{"compound": "near-interface V_Si at SiO2/relaxed Si0.5Ge0.5(001)", "system": "at a depth of 4.9 Å in the Si0.5Ge0.5 from interface 2, with 2 Ge + 2 Si as nearest neighbors", "method": "HISS", "remark": "one site in one model; the defect moves or rebonds away from this site; its rebonding leaves an atom further out short of a bond; the same calculation in HSE06 missed its lab check", "transition level above valence band of Si0.5Ge0.5 (0/-2) [eV]": 0.34}